First-principles data

r²SCAN+rVV10 run on Cs8FeAu8I16Br7 in P1 finished: net spin moment = 0.09 μB per atom
r²SCAN run on L12 Pt3Ni in Pm-3m finished: crystallographic density Dx = 18.70 g/cm^3, ΔE vs. competing phases = 15 meV per atom, energy of cohesion = 5.49 eV per atom, DOS(EF) = 1.30 per eV per atom